formula, space group, system, method, remark, net magnetic moment [μB/atom]
WVO₄, Pbcn, -, MS1, not the ground state, 0.50
CoRuCu₁₆, C2/m, -, HSE, -, 0.18
MgY₂CoO₆, R3̄, -, vdW-DF2, -, 0.10
Pu4SeS3, Pm-3m, -, GGA-PBEsol, -, 2.78
Ti₂WCo, Cmmm, -, GGA-PBEsol, -, 0.00
(112̄0)-oriented Mn₂ZnC surface, R3̄m, t_film = 5.6 Å, HISS, -, 1.65
Co₃CuO, Pm3̄m, -, LDA (VWN), -, 0.75
RuCo₄Ni₂, I4mm, -, OFR2, -, 1.05
CoRuNi₂Si₂, Pmn2₁, -, HSE, -, 0.27
(110)-oriented MnRhNiGa surface, F4̄3m, t_film = 8.3 Å, r²SCAN+rVV10, -, 1.19
ErTiSi, P4/nmm, -, HSE, -, 1.15
(100)-oriented Ni₄Au₃ surface, I4/mmm, t_film = 6.9 Å, vdW-DF2, -, 0.35
FeNi6Al, P4/mmm, -, SOGGA11, -, 0.64
FeCoPt4Ni2, I4/mmm, "(100) surface, 5.7 Å film", HSE12s, "doubtful: the cells may be in different spin or electronic states, so their differences needn't come from the stated change", 1.29
(001)-oriented Cr₄SnS₈ surface, F4̄3m, t_film = 5.0 Å, LDA, -, 0.91
Fe₂IrRh₆, C2/m, -, r²SCAN+rVV10, -, 0.79
Ti4Fe2As3, Amm2, "(010) surface, 22.1 Å film", SOGGA, doubtful, 0.34
CaCuP₂, -, "(100)-oriented film, ~10 Å thick, indexed on the ordered crystal's axes, outermost Ca replaced by Y", r²SCAN, -, 0.02
MnSe, P6₃/mmc, -, LDA, not the ground state, 1.75
Pd2Ni, C2/m, "(001) surface, 11.6 Å film", r²SCAN, -, 0.53
NaMnSi₂O₆, C2/c, -, HSE, -, 0.40
ScVAsPO₈, Cm, -, HSE, -, 0.17
Mn₄Pt₂CuAg, C222, -, SOGGA11, not the ground state, 2.02
(110)-oriented NbVCo₂ surface, P4/mmm, t_film = 7.8 Å, N12, -, 0.00